DFT results

Task: estimate the DFT-r2SCAN result for Hf5Zr3Pt2Cu2 (space group Cm).
Answer: mean Hf–neighbor distance (13 nearest neighbors) 3.086 Å and mean Zr–neighbor distance (13 nearest neighbors) 3.095 Å